amorphous InGaZnO4 (cooled at 270 K/ps), Ga atom (bonded to 4 O; 3.68 Å from the defect) at an O vacancy holding one H (charge -1; as H on metal; the missing O was bonded to 2 In and 1 Zn; nearest metals In at 1.9 Å, In at 2.0 Å, In at 2.6 Å, Ga at 3.2 Å and Ga at 3.3 Å) / r²SCAN (remark: such values missed their lab check; a learned potential made the glass; metals trap two of the electrons, and in HSE06 such forms are almost never as stable as charge +1; includes a lasting rearrangement of the glass; the sign means little, as η is near 1) / nuclear quadrupole coupling constant C_Q of ⁷¹Ga 16.6 MHz / electric-field-gradient (EFG) asymmetry η 1